α-Co, Mo on a lattice site by RPBE (remark: this method missed its lab check) → formation energy change ΔE_form for a -1.5% hydrostatic change in cell volume 66 meV, formation energy change ΔE_form for a +1.5% hydrostatic change in cell volume -64 meV, formation energy shift under -2% in-plane biaxial strain on (001) 165 meV, formation energy shift under +2% in-plane biaxial strain on (001) -154 meV, formation energy relative to the unstrained crystal at -1% strain under [100] uniaxial stress 24 meV, formation energy relative to the unstrained crystal at +1% strain under [100] uniaxial stress -21 meV